## InAlPAs (P3m1)
DFT (LDA) results
C13: 37.91 GPa
C33: 148.6 GPa
C44: 29.30 GPa
polycrystalline Poisson's ratio ν (Hill average): 0.285
empirically predicted hardness HV: 5.425 GPa
longitudinal wave velocity of the polycrystalline aggregate: 5.231 km/s

## tetragonal intermetallic CrPd12Zn3 (P4/mmm)
DFT-PBEsol results
C13: 164.4 GPa
C33: 224.8 GPa
C44: 80.66 GPa
largest local spin magnetic moment μ_spin: 2.540 μ_B
polycrystalline Poisson's ratio ν (Hill average): 0.365
longitudinal wave velocity of the polycrystalline aggregate: 4.810 km/s

## rhombohedral intermetallic Ti2NiAl3 (R-3m), lattice fixed to that of Hf2NiAl3
DFT-HSE06 results
C13: 37.86 GPa
C33: 181.1 GPa
C44: 69.07 GPa
largest local spin magnetic moment μ_spin: 1.153 μ_B
polycrystalline Poisson's ratio ν (Hill average): 0.179
longitudinal wave velocity of the polycrystalline aggregate: 6.779 km/s

## hexagonal CuMn4C2As (P-6m2), lattice fixed to that of Mn4AuC2As
DFT-PBEsol results
C13: 99.12 GPa
C33: 207.2 GPa
C44: 60.18 GPa
largest local spin magnetic moment μ_spin: 2.134 μ_B
polycrystalline Poisson's ratio ν (Hill average): 0.293
longitudinal wave velocity of the polycrystalline aggregate: 5.730 km/s

## trigonal zirconium tin selenide ZrSn2Se6 (P-3m1)
r2SCAN+D3(BJ) results
C13: 11.03 GPa
C33: 31.65 GPa
C44: 9.31 GPa
polycrystalline Poisson's ratio ν (Hill average): 0.239

## MoCo3Si2 (P4/mmm)
DFT-PBEsol results
C13: 212.7 GPa
C33: 357.4 GPa
C44: 150.4 GPa
largest local spin magnetic moment μ_spin: 0.468 μ_B
polycrystalline Poisson's ratio ν (Hill average): 0.309
longitudinal wave velocity of the polycrystalline aggregate: 7.036 km/s

## tetragonal intermetallic MgLa2 (I4/mmm)
DFT-r2SCAN results
C13: 22.07 GPa
C33: 34.00 GPa
C44: 23.10 GPa
polycrystalline Poisson's ratio ν (Hill average): 0.255
longitudinal wave velocity of the polycrystalline aggregate: 3.170 km/s
aggregate shear-wave velocity VS: 1.817 km/s

## Ca2PbCl6 (P-31m)
r2SCAN+D3(BJ) results
C13: 9.76 GPa
C33: 18.12 GPa
C44: 5.66 GPa
polycrystalline Poisson's ratio ν (Hill average): 0.282

## Ti5Fe4Rh (P4/mmm)
DFT-PBEsol results
C13: 152.9 GPa
C33: 328.3 GPa
C44: 70.59 GPa
largest local spin magnetic moment μ_spin: 0.281 μ_B
polycrystalline Poisson's ratio ν (Hill average): 0.325
longitudinal wave velocity of the polycrystalline aggregate: 6.568 km/s

## trigonal palladium gold antimonide PdAuSb2 (P-3m1), pressurized to 2 GPa
DFT-PBEsol results
C13: 84.45 GPa
C33: 201.6 GPa
C44: 25.18 GPa
polycrystalline Poisson's ratio ν (Hill average): 0.412
longitudinal wave velocity of the polycrystalline aggregate: 3.719 km/s
aggregate shear-wave velocity VS: 1.438 km/s

## MoCo2Cu (I4/mmm)
DFT-PBEsol results
C13: 221.7 GPa
C33: 359.4 GPa
C44: 147.6 GPa
polycrystalline Poisson's ratio ν (Hill average): 0.316
longitudinal wave velocity of the polycrystalline aggregate: 6.405 km/s
aggregate shear-wave velocity VS: 3.324 km/s

## tetragonal cesium thallium chloride Cs2TlCl5 (I4mm)
DFT (LDA) results
C13: 17.86 GPa
C33: 24.97 GPa
C44: 5.23 GPa
polycrystalline Poisson's ratio ν (Hill average): 0.373
longitudinal wave velocity of the polycrystalline aggregate: 2.503 km/s
aggregate shear-wave velocity VS: 1.126 km/s

## tetragonal intermetallic CrFe2Ni9 (P4/mmm)
DFT-PBEsol results
C13: 179.0 GPa
C33: 324.4 GPa
C44: 153.8 GPa
largest local spin magnetic moment μ_spin: 2.934 μ_B
polycrystalline Poisson's ratio ν (Hill average): 0.286
longitudinal wave velocity of the polycrystalline aggregate: 6.479 km/s

## rhombohedral intermetallic Mg2Fe3Al (R-3m)
DFT (LDA) results
C13: 60.25 GPa
C33: 234.3 GPa
C44: 69.13 GPa
largest local spin magnetic moment μ_spin: 1.560 μ_B
magnetocrystalline anisotropy K per atom (K > 0 for an easy axis): -0.242 meV/atom
MAE density (easy axis if positive): -2.914 MJ/m³

## tetragonal intermetallic V2CrTi (P4/mmm)
DFT-r2SCAN results
C13: 140.2 GPa
C33: 261.9 GPa
C44: 17.67 GPa
polycrystalline Poisson's ratio ν (Hill average): 0.412
longitudinal wave velocity of the polycrystalline aggregate: 6.043 km/s
aggregate shear-wave velocity VS: 2.334 km/s

## trigonal barium strontium lithium phosphide BaSrLi2P2 (P-3m1)
DFT (LDA) results
C13: 32.34 GPa
C33: 70.04 GPa
C44: 41.56 GPa
polycrystalline Poisson's ratio ν (Hill average): 0.203
longitudinal wave velocity of the polycrystalline aggregate: 5.185 km/s
aggregate shear-wave velocity VS: 3.164 km/s

## Ba2Fe2OSe2H2 (I4/mmm)
DFT-r2SCAN results
C13: 39.11 GPa
C33: 64.95 GPa
C44: 39.06 GPa
largest local spin magnetic moment μ_spin: 3.465 μ_B
polycrystalline Poisson's ratio ν (Hill average): 0.264
longitudinal wave velocity of the polycrystalline aggregate: 4.370 km/s

## tetragonal intermetallic ScMn2Al4 (I4/mmm), lattice fixed to that of ScMn2Ga4
DFT-PBEsol results
C13: 37.04 GPa
C33: 308.7 GPa
C44: 70.16 GPa
largest local spin magnetic moment μ_spin: 1.927 μ_B
polycrystalline Poisson's ratio ν (Hill average): 0.243
longitudinal wave velocity of the polycrystalline aggregate: 7.338 km/s

## tetragonal europium lithium phosphide EuLi4P3 (P4/mmm)
DFT-HSE06 results
C13: 20.53 GPa
C33: 72.24 GPa
C44: 41.79 GPa
largest local spin magnetic moment μ_spin: 6.853 μ_B
polycrystalline Poisson's ratio ν (Hill average): 0.183
longitudinal wave velocity of the polycrystalline aggregate: 5.217 km/s

## Fe9Al2In (P-3m1)
DFT-PBEsol results
C13: 92.99 GPa
C33: 356.4 GPa
C44: 52.41 GPa
largest local spin magnetic moment μ_spin: 2.380 μ_B
polycrystalline Poisson's ratio ν (Hill average): 0.354
longitudinal wave velocity of the polycrystalline aggregate: 5.839 km/s

## Mg3S2Se (R3m)
DFT-PBEsol results
C13: 38.86 GPa
C33: 80.52 GPa
C44: 15.08 GPa
polycrystalline Poisson's ratio ν (Hill average): 0.360
longitudinal wave velocity of the polycrystalline aggregate: 5.491 km/s
aggregate shear-wave velocity VS: 2.569 km/s

## tetragonal intermetallic Pt5Mn (P4/mmm)
DFT-HSE06 results
remark: not the ground state
C13: 207.9 GPa
C33: 282.7 GPa
C44: 83.97 GPa
largest local spin magnetic moment μ_spin: 4.361 μ_B
polycrystalline Poisson's ratio ν (Hill average): 0.367
longitudinal wave velocity of the polycrystalline aggregate: 4.104 km/s

## tetragonal Ga5P2AsSb2 (I-4m2)
DFT-r2SCAN results
C13: 47.75 GPa
C33: 110.6 GPa
C44: 51.02 GPa
polycrystalline Poisson's ratio ν (Hill average): 0.241
empirically predicted hardness HV: 6.450 GPa
longitudinal wave velocity of the polycrystalline aggregate: 4.980 km/s

## tetragonal intermetallic Ta2Re (I4/mmm), lattice fixed to that of Ta2Cr
DFT-r2SCAN results
C13: 226.3 GPa
C33: 482.6 GPa
C44: 162.9 GPa
polycrystalline Poisson's ratio ν (Hill average): 0.294
longitudinal wave velocity of the polycrystalline aggregate: 5.296 km/s
aggregate shear-wave velocity VS: 2.861 km/s